Simulation summary

t-hafnium oxide, Y_Hf by HSE06 hybrid DFT (remark: this charge state isn't settled) => nearest-neighbor Y-O distance (charge state +1) 2.17 Å, off-center distance of the Y dopant, charge state +1 0.08 Å, nearest-neighbor Y-O distance (charge state -1) 2.22 Å, off-center distance of the Y dopant, charge state -1 0.01 Å
polar orthorhombic (Pca21) ZrO2 with Y on 6.25% of the cation sites, compensating vacancies on 1.56% of the O sites and uncompensated vacancies on 1.56% of the O sites, stress-free, one quasi-random Zr30Y2O62 cell by r2SCAN+rVV10 => cell volume per cation 34.16 Å³, mean polar displacement of the anions from their fluorite sites 0.269 Å
wet-etch step in which H3PO4 in water breaks the Hf-O bond of the HfO2 cluster model Hf(OH)2F-OHf(OH)3, explicit solvation by 3 further H2O, 1 mol dm⁻³ etchant, mechanism in which the metal first coordinates the new ligand by ωB97M-V/SMD//B3LYP-D4 (remark: this method missed its lab check; the metal has fewer neighbors than in many solids, so may react far more easily than its film; the metal may hold too few waters; ωB97M-V's barriers on metals are below measured ones; forms with a further bridge, which can be much lower, were left out) => ΔG‡(25 °C, largest rise from reactants or any earlier minimum) 73.2 kJ/mol, lg(k/s⁻¹) per bond from Eyring theory at 25 °C and c(etchant) = 1 mol/L 0.0
wurtzite AlN (P63mc), Co on Al's site, in its lowest form at each charge by HSE06 hybrid DFT (remark: not checked against measurements) => algebraically smallest eigenvalue of P_ij, the elastic dipole tensor, in the 0 charge state (positive if the crystal expands) 2.0 eV, middle principal value of the elastic dipole tensor P_ij at q = 0 (positive = expands the crystal) 2.1 eV, highest principal component of the elastic dipole tensor, P_max (charge state 0, positive for expansion of the host) 3.3 eV
one Mo atom on free-standing pristine monolayer 1H-WSe2, at 4% biaxial tension, activated state for permeation through the membrane by r2SCAN+rVV10 => atom–sheet distance, measured from the sheet's mid-plane 1.93 Å, net Bader charge of Mo 0.72 e, Hirshfeld atomic spin moment, Mo 1.72 Bohr magnetons, N↑ − N↓ 2 Bohr magnetons, shortest molybdenum–tungsten distance 2.37 Å, shortest molybdenum–selenium distance 2.39 Å
Ce substituting for Hf at the 180° domain wall on (100) in ferroelectric orthorhombic (Pca2_1) HfO2, tetragonal mode in phase across the wall, in-register polar layers, 0 charge state, defect position (0, 0, 0) in nonpolar parent cell units, one defect every 51 Å² of wall by r2SCAN on r2SCAN+rVV10 geometries (remark: not checked against measurements; the fixed cell favours places midway through a step) => binding energy between defect and domain wall, E_b > 0 for attraction 0.102 eV
a shorted capacitor of polar (Pca21) Hf0.5Zr0.5O2 (001) between Mo(110) electrodes, 8 cation planes thick, ordered alloy, bcc Mo strained to fit the film, abrupt single-domain model, polarization counted from cubic fluorite, with 1/2 O removed and 1/2 F added for each outermost cation at its top interface, polarized away from the top interface, at the interface that the polarization points away from by r2SCAN+rVV10 (remark: not checked against measurements) => interface distance d from the film's terminal cations to the electrode's first atomic layer 2.89 Å, corrugation of the electrode plane nearest the film 0.36 Å, Bader charge per unit area of the electrode half nearer the interface 1.47 e/nm², average net charge on the film's outermost fluorine atoms from Bader analysis -0.80 e, average net charge on the film's outermost oxygen atoms from Bader analysis -1.26 e, max. height of film F above the film's terminating cation layer 1.11 Å
beta-Ga2O3 (C2/m), interstitial O, in its lowest form at each charge by DD-r2SCAN (remark: not checked against measurements) => Ω_rel for q = -2 with E_F at the valence-band maximum 9.2 Å³, charge-state -2 relaxation volume, Fermi level pinned to the conduction band edge -5.2 Å³, linear strain dependence of the formation energy under in-plane biaxial tension on (001), defect charge -2, Fermi level pinned at the valence band edge -103 meV/%, strain coefficient of the formation energy for uniaxial stress along [100], tension positive, charge state q = -2, E_F = VBM 106 meV/%
an isolated pair of neutral Ar and Co atoms, lowest electronic state found, relative to the separate atoms by scalar-relativistic Hartree-Fock (remark: not checked against measurements) => interatomic potential energy U(r) at r = 0.2 Å 9224.4 eV, interatomic potential energy U(r) at r = 0.25 Å 5760.5 eV, interatomic potential energy U(r) at r = 0.3 Å 3748.6 eV, interatomic potential energy U(r) at r = 0.35 Å 2510.5 eV, interatomic potential energy U(r) at r = 0.4 Å 1744.8 eV, interatomic potential energy U(r) at r = 0.45 Å 1259.4 eV
β-Si3N4(0001) (6.0 NH2/nm², 6.0 NH/nm²), Cl atom (in Cl4H2NSi2; bonded to Si; Cl-Si 2.09 Å) of the adsorbed product of the step N-Si(SiCl3)Cl2* + NH3 → N-Si(SiCl3)Cl(NH2)* + HCl (earlier: Si2Cl6 binds at N-H and loses Cl as HCl; SiCl3 = trichlorosilyl), surface coverage 0.67 nm⁻² by r2SCAN ΔSCF on r2SCAN+rVV10 geometries (remark: its lab check passed, but had no case like this; the product may have lower forms) => Cl 2p3/2 core ionization energy (relative to the vacuum level of the surface with no adsorbate, calibrated using one experimental peak) 203.77 eV
bcc Mo(110) under a thin melt-quenched Ru layer, 28 atoms/nm² layer, averaged over 2 samples, 112 Å² surface cell by r2SCAN + Boltzmann transport (remark: this method missed its lab check; a learned potential made the layer; so thin a layer can crystallize, which makes the result depend on the cell; the samples are probably one ordered structure) => 1 − p, with p the Fuchs specularity parameter (0 for specular reflection) 0.417, one surface's contribution to (ρ − ρ_0)d in a thick film, averaged over all current directions 4.39 μΩ cm nm, resistivity increase due to surface scattering times film thickness, per surface, for thick films carrying current along [001] 5.54 μΩ cm nm, resistivity increase due to surface scattering times film thickness, per surface, for thick films carrying current along [1-10] 3.24 μΩ cm nm
TiHBr3* → TiBr3* + H* on the Al-terminated Al3Ti(110) surface by harmonic transition-state theory on rev-vdW-DF2 (remark: this method missed its lab check on barriers; the program warned about an electronic state) => log10 of the reverse rate constant in s⁻¹ at 300 °C, per site at unit coverages 10.2
amorphous 1:3:6 indium-gallium-zinc oxide, Zn atom (neighbours O at 1.95, 2.03, 2.09, 2.09 and 2.21 Å; nearest metal Zn at 2.67 Å; 2.82 Å from the defect) at interstitial H (charge +1; as a hydroxyl; nearest metals Zn at 2.4 Å, Zn at 2.5 Å, Zn at 2.6 Å, Zn at 2.8 Å and Zn at 2.9 Å) by LAK ΔSCF on r2SCAN geometries (remark: not checked against measurements; a learned potential made the glass; includes a lasting rearrangement of the glass; without the cell's charged background, about 0.2 eV higher per unit of positive charge) => E_B(Zn 2p) − ⟨E_B(Zn 2p, defect-free film)⟩ -0.23 eV
gas-phase dissociative electron attachment e⁻ + LaH(OMe)2 → La(OMe)2⁻ + H by ωB97M-V//ωB97X-D3(BJ) (remark: not checked against measurements) => 0 K thermochemical limit for the reaction 2.26 eV
atomic H adsorbed on Ru(0001) precovered with 1.9 chd per nm², 1.59 nm² cell, chd: 1,3-cyclohexadiene by RPBE//rev-vdW-DF2 (remark: the same calculation in rev-vdW-DF2 missed its lab check on clean surfaces) => E_form (ref. H2(g)) -0.51 eV
polar orthorhombic (Pca21) ZrO2 with Nb on 6.25% of the cation sites and N on 3.12% of the anion sites, stress-free, one quasi-random Zr30Nb2O62N2 cell, single domain, axis 1 the long one and 3 along the polarization as counted from fluorite by DFT-LDA (remark: not checked against measurements) => piezoelectric charge constant d33 -3.0 pm/V, piezoelectric charge constant d31 -1.4 pm/V, piezoelectric charge constant d32 -3.1 pm/V, piezoelectric charge constant d15 -2.8 pm/V, piezoelectric charge constant d24 9.9 pm/V, effective d33,f of a film clamped by its substrate, along c -4.55 pm/V